First-principles data

Within PBEsol, an NbOI2-type monolayer of NbOCl2 (at -4% biaxial strain, relaxed from a polar start) (remark: not checked against measurements; it has no polar well) is found to have a lattice constant along the metal-oxygen chain axis of 3.714 Å, a lattice constant along the halogen-bridged axis of 6.384 Å, a thickness t between the top and bottom planes of atoms of 3.91 Å, a metal dimerization (long minus short metal-metal distance across the halogen bridges) of 0.663 Å, a 2D stress along the metal-oxygen chain axis (positive if tensile) of -6.63 N/m and a 2D stress along the halogen-bridged axis (positive if tensile) of -2.95 N/m.

an NbOI2-type monolayer of NbOBr2 (at -2% strain along the halogen-bridged axis with the other axis held, relaxed from a polar start) was studied in r2SCAN+rVV10 (remark: not checked against measurements), where its lattice constant along the metal-oxygen chain axis equals 3.869 Å, its lattice constant along the halogen-bridged axis equals 6.859 Å, its thickness t between the top and bottom planes of atoms equals 4.23 Å, its metal dimerization (long minus short metal-metal distance across the halogen bridges) equals 0.937 Å, its 2D polarization (in-plane) equals 134 pC/m and its metal-ion effective charge averaged over its polar off-centering equals 9.8 e.

Within r2SCAN, 2D NbOI₂ (monolayer, NbOI₂ prototype) (at -2% strain along the metal-oxygen chain axis with the other axis held, relaxed from a polar start) (remark: not checked against measurements; it has no polar well) is found to have a lattice constant along the metal-oxygen chain axis of 3.837 Å, a lattice constant along the halogen-bridged axis of 7.550 Å, a thickness t between the top and bottom planes of atoms of 4.60 Å, a metal dimerization (long minus short metal-metal distance across the halogen bridges) of 1.289 Å, a 2D stress along the metal-oxygen chain axis (positive if tensile) of -2.35 N/m and a 2D stress along the halogen-bridged axis (positive if tensile) of -0.10 N/m.